Calculated properties

[PBEsol] ordered Hf0.25Zr0.75O2 in Amm2: volume = 11.0 Å³ per atom